Computed values

r²SCAN predicts that Co1 Ni1 Sc2 (space group Fm-3m) has a magnetization of 0.20 T and a P(EF) of 73 %.
r²SCAN predicts that Eu1 Mg1 O6 Sr1 W1 (space group F-43m) has a 5d orbital population per Eu atom (occupied states) of 0.8, a normalized first moment of the occupied Eu 5d projected density of states about the VBM of -5.62 eV, a 4f orbital population per Eu atom (occupied states) of 6.9, a normalized first moment of the occupied Eu 4f projected density of states about the VBM of -0.10 eV, a 5d orbital population per W atom (occupied states) of 3.1 and a normalized first moment of the occupied W 5d projected density of states about the VBM of -7.31 eV.
r²SCAN predicts that Fe1 Ni1 Te3 (space group P-6c2) has a DOS(EF) of 0.64 per eV per atom.
r²SCAN gives Mo2 Pt9 Zn1 (space group P4/mmm) a ρλ along the worst axis of 25.1 ×10⁻¹⁶ Ω m² and a spin polarisation of the current of 40 %.
r²SCAN predicts that TiMo3B4 (space group Amm2) has an atomic volume of 10.3 Å^3/atom.
r²SCAN gives B10 Co1 La2 (space group Pbam) an interband imaginary permittivity ε″ at 3 eV of 10 and an interband imaginary permittivity ε″ at 5 eV of 7.7.
r²SCAN gives Ba2Pt6SnSi (space group C2/m) an atomic volume of 22.5 Å^3/atom.
r2SCAN shifted to the HSE06 gap predicts that CsCd(NO2)3 (space group R3) has a refractive index at 589 nm (E ⊥ c) of 1.75 and an index of refraction for c-polarized light (589 nm) of 1.74.
r2SCAN+rVV10 gives ordered FrBr0.8Cl0.2 (space group Immm) a density-of-states mass of conduction electrons of 0.34 m_0, an effective conduction band density of states (300 K) of 5e+18 cm⁻³, an energy distance from the lowest conduction band to the next of 1.03 eV, a hole eff. mass of 2.4 m_0, a density-of-states mass md* for holes of 8.1 m_0 and a valence band effective density of states Nv at 300 K of 5.7e+20 cm⁻³.
r²SCAN gives Ca5 F1 Sn3 (space group I4/mcm) a single-crystal elastic constant C11 of 82.5 GPa, a single-crystal elastic constant C12 of 19.4 GPa, a single-crystal elastic constant C13 of 28.3 GPa, a single-crystal elastic constant C33 of 61.2 GPa, a single-crystal elastic constant C44 of 29.7 GPa and a single-crystal elastic constant C66 of 30.7 GPa.
r²SCAN gives Al1 Rh4 Si3 (space group R3) a rigidity modulus of 85.0 GPa, a Young's modulus (Y) of 226 GPa, a Poisson's coefficient ν of 0.33, a volumetric mass density of 8.30 g/cc, a bulk modulus of 216 GPa and a universal anisotropy of 0.09.
GW (G0W0 from r2SCAN) gives Al2 Si1 Te1 (space group I-42d) a computed band-gap energy of 1.82 eV.
r²SCAN gives Sc4RhIr (space group C2/c) a heat of formation of -0.75 eV per atom.
r2SCAN+rVV10 predicts that Ge2 Se6 Si1 (space group C2/c) has a bulk modulus B0 of 23 GPa.
r²SCAN gives Ga2 Ir1 Mg8 (space group C2/m) a single-crystal elastic constant C44 of 44.3 GPa, a single-crystal elastic constant C55 of 21.2 GPa, a single-crystal elastic constant C66 of 25.6 GPa, a single-crystal elastic constant C15 of -10.1 GPa, a single-crystal elastic constant C25 of -1.6 GPa and a single-crystal elastic constant C35 of 10.0 GPa.
r²SCAN gives Cu2 Er1 Ge2 (space group I4/mmm) an ε1 at 633 nm of -1.9 and an Im(ε) at 633 nm of 16.